GGA-PBEsol predicts that HfZrRh4 (F-43m) (remark: without LO-TO splitting) has a maximum zone-center phonon frequency (no LO-TO splitting) of 321 cm-1.